Simulation summary

When a regular Ge-O bond near the interface of HfO2 on Ge(001) (0.0 Å into the Ge from interface 1, the upper (001) face of Ge against HfO2, total charge 0, reaction: Ge-O + H2 → Ge-H + H-O) is calculated with r²SCAN+rVV10 (remark: one path at one site in one model; the bonds that change differ from those named; an end point may not be fully relaxed; not checked against measurements), the EIS relative to neutral site + H2(g) is 0.04 eV, the ETS relative to neutral site + H2(g) is 1.80 eV and the final-state energy relative to the isolated neutral site and gas-phase H2 is 0.18 eV.

When a regular Hf-O bond near the interface of monoclinic HfO2(001) on amorphous SiO2 (0.1 Å into the monoclinic HfO2 from interface 2, total charge 0, reaction: among the atoms of Hf-O + H2, a step that breaks Si-O and H-H and forms Si-H, Si-O and O-H) is calculated with DFT-r2SCAN (remark: one path at one site in one model; not checked against measurements), the EIS relative to neutral site + H2(g) is 0.00 eV and the final-state energy relative to the isolated neutral site and gas-phase H2 is 1.41 eV.

When an O vacancy near the interface of amorphous SiO2 on monolayer MoS2 (3.2 Å into the amorphous SiO2 from interface 1, total charge 0, reaction: Si-Si + H2 → Si-H + H-Si) is calculated with r²SCAN+rVV10 (remark: one path at one site in one model; may include a change elsewhere in the stack; not checked against measurements), the EIS relative to neutral site + H2(g) is -0.11 eV, the ETS relative to neutral site + H2(g) is 2.11 eV and the final-state energy relative to the isolated neutral site and gas-phase H2 is -0.90 eV.

When HfSiO4/Si(001) interface with a nearby oxygen vacancy (0.4 Å into the amorphous HfSiO4 from interface 1, the upper (001) face of Si against HfSiO4, total charge 0, reaction: the O vacancy + H2 → 2 H on its cations) is calculated with RPBE (remark: one path at one site in one model; not checked against measurements), the EIS relative to neutral site + H2(g) is 0.82 eV, the ETS relative to neutral site + H2(g) is 1.69 eV and the final-state energy relative to the isolated neutral site and gas-phase H2 is 0.79 eV.

We ran r²SCAN+rVV10 on O vacancy near the amorphous Al2O3/amorphous InGa3Zn2O8 interface (2.3 Å into the amorphous InGa3Zn2O8 from interface 2, total charge 0, reaction: the O vacancy + H2 → 2 H on its cations) (remark: one path at one site in one model; only one step of a longer route, starting from an intermediate; not checked against measurements) and found that its EIS relative to neutral site + H2(g) is 0.76 eV and its ETS relative to neutral site + H2(g) is 1.20 eV.

We ran DFT-r2SCAN on a normally bonded Si-N pair near the polar-face 4H-SiC/nitrided SiO2 interface (1.6 Å into the amorphous SiO2 from interface 1, the Si face, (0001), of 4H-SiC against nitrided SiO2, total charge 0, reaction: Si-N + H2 → Si-H + H-N) (remark: one path at one site in one model; may include a change elsewhere in the stack; not checked against measurements) and found that its EIS relative to neutral site + H2(g) is 0.01 eV, its ETS relative to neutral site + H2(g) is 2.23 eV and its final-state energy relative to the isolated neutral site and gas-phase H2 is 0.90 eV.

When V_O near the SiO2/Al0.25Ga0.75N interface on the polar faces of Al0.25Ga0.75N (3.0 Å into the amorphous SiO2 from interface 1, the metal face, (0001), of Al0.25Ga0.75N against SiO2, total charge 0, reaction: Si-Si + H2 → Si-H + H-Si) is calculated with DFT-r2SCAN (remark: one path at one site in one model; not checked against measurements), the EIS relative to neutral site + H2(g) is 0.67 eV, the ETS relative to neutral site + H2(g) is 1.22 eV and the final-state energy relative to the isolated neutral site and gas-phase H2 is -0.63 eV.

We ran DFT-r2SCAN on regular Al-O bond near the a-Al2O3/a-Si3N4 interface (1.1 Å into the amorphous Al2O3 from interface 1, total charge 0, reaction: Al-O + H2 → Al-H + H-O) (remark: one path at one site in one model; not checked against measurements) and found that its EIS relative to neutral site + H2(g) is 0.53 eV, its ETS relative to neutral site + H2(g) is 2.08 eV and its final-state energy relative to the isolated neutral site and gas-phase H2 is 1.61 eV.